Calculated properties

1. beta-gallium oxide, (Si_Ga–Li_Ga) defect complex, charge 0, at a 4-fold site of Ga, C1 symmetry, local vibrational mode: the highest of 3, mainly a stretch of O-Si: r²SCAN (remark: its lab check passed, but had no case like this) vibrational frequency in the harmonic approximation 985 cm-1, harmonic wavenumber for ²⁸Si → ³⁰Si isotopic substitution at the Si atom of the defect 973 cm-1, ¹⁸O-labelled mode wavenumber in the harmonic approximation (label replacing one ¹⁶O at 1.60 Å from the Si of the defect) 953 cm-1
2. Ge(001)-2×1 surface without adsorbates, band of the umbrella of GeH3 bonded to Ge (one mode per cell) at the reacting site after the step GeH4(g) → GeH3* + H* (at the two atoms of one dimer (bare Ge and bare Ge)), 2.6 nm² surface cell: r2SCAN+rVV10 (remark: the product may have lower forms) vibrational frequency in the harmonic approximation 770 cm-1, ν̃_harm with H replaced by ²H 553 cm-1
3. amorphous InGaZnO4 surface with 6.9 OH groups per nm², band of the Mo-O stretch of O bonded to Mo (the lower in wavenumber of 2 such; one mode per cell) at the reacting site after the step O-H* + O-MoO2Cl* → (O)2MoO2* + HCl (earlier: MoO2Cl2 binds at O-H and loses Cl as HCl), 1.2 nm² surface cell: PBEsol (remark: such values missed their lab check in r2SCAN+rVV10; one small patch, and a learned potential made the glass; the product may have lower forms) vibrational frequency in the harmonic approximation 908 cm-1
4. gallium nitride, (S_N–Be_Ga) defect complex, charge 0, Cs symmetry, local vibrational mode: the highest of 5, in a phonon gap: RPBE at r2SCAN's lattice (remark: its lab check passed, but had no case like this) vibrational frequency in the harmonic approximation 458 cm-1
5. SiO2(101) (α-cristobalite, 4.9 single silanols/nm²), band of the antisymmetric Hf-Cl stretch of Cl bonded to Hf (one mode per cell) at the reacting site after the step Mg-O-H* + HfCl4 → Mg-O-HfCl3* + HCl (earlier: MgCp2 binds at O-H and loses Cp as CpH, then H2O replaces the grafted group's Cp with OH, releasing CpH), 1.6 nm² surface cell: PBEsol (remark: such values missed their lab check in r2SCAN+rVV10; the product may have lower forms; less sure, as it couples to atoms that were held) vibrational frequency in the harmonic approximation 383 cm-1
6. hydroxylated α-Al2O3(0001) (15.3 bridging OH/nm²), band of the umbrella of CH3 bonded to Si (3 modes per cell) at the reacting site before the step O-SiMe3* + ZnEt2 → O-ZnEt* + SiMe3Et (earlier: SiMe3(NMe2) binds at O-H and loses NMe2 as HNMe2), 1.4 nm² surface cell: r2SCAN+rVV10 (remark: such values missed their lab check in r2SCAN+rVV10) harmonic band position averaged over modes with intensities as weights 1246 cm-1, ν̃_harm with H replaced by ²H 992 cm-1
7. (NH2 + H)/AlN(10-10) at full coverage (one NH2 atop each surface Al, one H atop each surface N), band of the Al-N stretch of NH2 bonded to Al (mixed with the motion of the slab's own bonds; 5 modes per cell) at the reacting site before the step N-H* + N-Hf(NH2)3* → (N)2Hf(NH2)2* + NH3 (earlier: HfCl4 binds at N-H and loses Cl as HCl, then NH3 replaces the grafted group's Cl with NH2, releasing HCl (three times)), 0.9 nm² surface cell: rev-vdW-DF2 harmonic band position averaged over modes with intensities as weights 735 cm-1
8. clean Mo(110) surface, gain peak (mostly the umbrella of CH3 bonded to three Mo) in the infrared difference spectrum (after less before, reacting groups only, field normal to the surface, 20 cm-1 line width) of the step AlMe2(OiPr) → AlMe(OiPr)* + Me*, 1.1 nm² surface cell: r2SCAN+rVV10 (remark: such values missed their lab check in r2SCAN+rVV10; the product may have lower forms) vibrational frequency in the harmonic approximation 1252 cm-1